First-principles data

WC predicts that CuIn3P2Se2 in P-4m2, tetragonal has a calculated band gap of 0.0 eV.
HSE06 predicts that Sc2S3 in R-3c (-0.8% biaxial strain in the (11-20) plane) has a calculated smallest direct gap of 2.765 eV. Measurements on unstrained Sc2S3 (Fddd) find a band gap of 2.8 eV.
DD-r2SCANH gives LiO2Cl in Cmcm (at 3 GPa) a calculated band gap of 6.6 eV.
HSE06 gives LaHf2In3 in P4/mmm, tetragonal (remark: doubtful: it includes the strain energy of another functional's geometry) a formation energy of -0.2 eV/atom.
PET-OMAD-S (machine-learned potential) gives Pb3SnS4 in P4/mmm, tetragonal a volume of 25 Å³/atom.
r2SCAN gives Ca2CdP2 in P3m1, trigonal a lowest optical phonon at the zone centre (negative if imaginary) of 112.1 cm⁻¹, a mean lattice thermal conductivity at 300 K of 2.176 W/(m K), a lattice thermal conductivity along the c axis at 300 K of 2.058 W/(m K) and a mean lattice thermal conductivity at 300 K with a single isotope of each element of 2.193 W/(m K).
optB88-vdW gives TiGe in P4/mmm (remark: doubtful) a mean Fermi velocity of 3.835 10⁵ m/s.
PBEsol predicts that Y6P3TeS2 in C2/m, monoclinic (+1.12% shear strain between [100] and [010]) has a lowest optical phonon at the zone centre (negative if imaginary) of 93.65 cm⁻¹.
PET-OMAD-S (machine-learned potential) gives Hf5BN4 in I4/m, tetragonal a formation energy of -1.7 eV/atom.
HISS predicts that MgVO3 in Cmcm, orthorhombic (-2% uniaxial strain along [001]) (remark: without LO-TO splitting) has a highest zone-center phonon of 1045 cm-1.
HSE06 gives Ta3Ni2 in I4/mmm, tetragonal a calculated band gap of 0.0 eV.
SevenNet-l3i5 (machine-learned potential) predicts that HfCuGe in P-6m2 has a volume of 16 Å³/atom.
PBEsol predicts that Nowotny–Juza LiZnAs (at 6 GPa) (remark: without LO-TO splitting) has a highest zone-center phonon of 374 cm-1.
HSE06 predicts that ordered Cd0.25Zn0.75Te in P-4m2, tetragonal (-1.6% biaxial strain in the (001) plane) has a calculated band gap of 2.0 eV.
HSE06 predicts that CdZn4Se2Te3 in R3m, rhombohedral (+1% uniaxial strain along [1-100]) has a calculated band gap of 1.1 eV.
rVV10 predicts that HfSe2BrCl in P1, triclinic has an electron effective mass of 1.08 m_e.